{"formula": "O vacancy near the interface of SiO2 with the polar basal-plane faces of 4H-SiC, model 3", "case": "0.6 Å into the amorphous SiO2 from interface 2, the C face, (000-1), of 4H-SiC against SiO2, total charge 0, reaction: Si-C + H2 → Si-H + H-C", "xc": "HSE06 hybrid DFT", "remark": "one path at one site in one model; may include a change elsewhere in the stack; not checked against measurements", "forward energy barrier [eV]": 2.77, "reverse reaction barrier [eV]": 2.36, "EFS − EIS [eV]": 0.41}
{"formula": "N dangling bond with two Si back-bond partners near the nitrided SiO2 on Si0.75Ge0.25(110) interface, the Si0.75Ge0.25 strained to Si", "case": "0.3 Å into the amorphous SiO2 from interface 2, total charge -1, reaction: N-H + H in a bond of the channel → bare N + H2", "xc": "r2SCAN meta-GGA", "remark": "one path at one site in one model; the bonds that change differ from those named; not checked against measurements", "forward energy barrier [eV]": 1.20, "reverse reaction barrier [eV]": 0.70, "EFS − EIS [eV]": 0.51}
{"formula": "an O vacancy near the interface of Al2O3 on cation-terminated In0.5Ga0.5As(001)", "case": "1.0 Å into the amorphous Al2O3 from interface 1, the upper cation-terminated (001) face of In0.5Ga0.5As against Al2O3, total charge 0, reaction: the O vacancy + H2 → 2 H on its cations", "xc": "r²SCAN+rVV10", "remark": "one path at one site in one model; not checked against measurements", "forward energy barrier [eV]": 0.31, "reverse reaction barrier [eV]": 1.67, "EFS − EIS [eV]": -1.37}
{"formula": "near-interface Ga dangling bond backed by three N, HfO2 on GaN(0001)", "case": "0.7 Å into the GaN from interface 1, the Ga face, (0001), of GaN against HfO2, total charge 0, reaction: Ga-H → bare Ga + H on a nearby anion", "xc": "RPBE", "remark": "one path at one site in one model; not checked against measurements", "forward energy barrier [eV]": 1.73}
{"formula": "SiO2 layer on Si0.5Ge0.5(001) strained to match silicon in-plane", "case": "Si dangling bond (backed by two Si and one Ge, a centre of the Pb family) near the interface, 0.9 Å into the Si0.5Ge0.5 from interface 1, total charge 0, reaction: Si-F + H2O → Si-OH + HF", "xc": "r2SCAN meta-GGA", "remark": "one path at one site in one model; the reactants have a lower arrangement; not checked against measurements", "forward energy barrier [eV]": 0.89, "EFS − EIS [eV]": -0.05}
{"formula": "a Si dangling bond (backed by two Si and one O) near the interface of Al2O3 on Si(001)", "case": "0.6 Å into the Si from interface 1, the upper (001) face of Si against Al2O3, total charge -1, reaction: Si-H + H in a bond of the channel → bare Si + H2", "xc": "HSE06 hybrid DFT", "remark": "one path at one site in one model; the bonds that change differ from those named; this method missed its lab check", "forward energy barrier [eV]": 1.18, "reverse reaction barrier [eV]": 1.05, "EFS − EIS [eV]": 0.13}
{"formula": "Ge DB backed by three Ge atoms near the Ge(001)/GeO2 interface", "case": "1.5 Å into the Ge from interface 2, total charge 0, reaction: Ge-H + HF → Ge-F + H2", "xc": "HSE06 hybrid DFT", "remark": "one path at one site in one model; the reactants have a lower arrangement; not checked against measurements", "forward energy barrier [eV]": 1.78, "EFS − EIS [eV]": 0.13}
{"formula": "vacant O site near the interface of SiO2 on both polar faces of GaN", "case": "6.1 Å into the amorphous SiO2 from interface 1, the Ga face, (0001), of GaN against SiO2, total charge 0, reaction: Si-Si + H2 → Si-H + H-Si", "xc": "r²SCAN+rVV10", "remark": "one path at one site in one model; may include a change elsewhere in the stack; not checked against measurements", "forward energy barrier [eV]": 2.01, "reverse reaction barrier [eV]": 3.75, "EFS − EIS [eV]": -1.73}
{"formula": "oxygen vacancy near the a-Hf0.5Zr0.5O2/a-SiO2 interface", "case": "1.9 Å into the amorphous SiO2 from interface 1, total charge 0, reaction: Si-Si + H2 → Si-H + H-Si", "xc": "HISS", "remark": "one path at one site in one model; may include a change elsewhere in the stack; not checked against measurements", "forward energy barrier [eV]": 2.94, "reverse reaction barrier [eV]": 2.44, "EFS − EIS [eV]": 0.50}
{"formula": "near-interface O dangling bond back-bonded to two Hf for amorphous HfO2 on monolayer WSe2", "case": "1.2 Å into the amorphous HfO2 from interface 2, total charge 0, reaction: O-H + H′2 → O-H′ + HH′", "xc": "HISS", "remark": "one path at one site in one model; an end point may not be fully relaxed; more than one step, with one saddle converged; the path dips below its start; not checked against measurements", "forward energy barrier [eV]": 1.19}
{"formula": "•Si≡O_3 centre near the Si(001)/SiO2 interface (model 3)", "case": "3.6 Å into the amorphous SiO2 from interface 2, total charge 0, reaction: Si-H + H2O → Si-OH + H2", "xc": "r2SCAN meta-GGA", "remark": "one path at one site in one model; not checked against measurements", "forward energy barrier [eV]": 1.51, "reverse reaction barrier [eV]": 2.20, "EFS − EIS [eV]": -0.68}
{"formula": "an O vacancy near the interface of HfO2/SiO2 on Si0.75Ge0.25(001) strained to Si", "case": "0.7 Å into the amorphous SiO2 from interface 1, the upper (001) face of Si0.75Ge0.25 against SiO2, total charge 0, reaction: Si-Si + H2O → Si-OH + H-Si", "xc": "HISS", "remark": "one path at one site in one model; not checked against measurements", "forward energy barrier [eV]": 0.82, "reverse reaction barrier [eV]": 2.42, "EFS − EIS [eV]": -1.59}
{"formula": "missing oxygen atom near the interface of o-HfO2(100) on a-SiO2", "case": "5.0 Å into the amorphous SiO2 from interface 1, total charge 0, reaction: Si-Si + H2O → Si-OH + H-Si", "xc": "r2SCAN meta-GGA", "remark": "one path at one site in one model; may include a change elsewhere in the stack; the start differs between HSE06 and r2SCAN; not checked against measurements", "forward energy barrier [eV]": 1.28}